Task: estimate the r2SCAN ΔSCF on r2SCAN+rVV10 geometries result for a Si atom (in Cl5Si2; bonded to 2 Cl and Si, and to O of the surface) of the adsorbed product of the step O-H* + Si2Cl6 → O-Si(SiCl3)Cl2* + HCl (SiCl3 = trichlorosilyl) on hydroxylated hexagonal La2O3(0001) surface at a coverage of 10.0 OH nm⁻² (adsorption density 0.83 nm⁻²) (remark: not checked against measurements; one of several forms of this termination; the surface is metastable, as it has a lower form; the product may have lower forms).
Answer: initial-state Si 2p3/2 CLS vs. Si with 3 Cl and one Si as nearest neighbors in Si2Cl6 vapor -2.79 eV